First-principles data

According to DFT (PBEsol), ordered In₀.₆Al₀.₄P₀.₆As₀.₄ (No. 160) (at 4 gigapascals) has a reciprocal of the direction-averaged inverse hole effective mass of 0.200 m₀.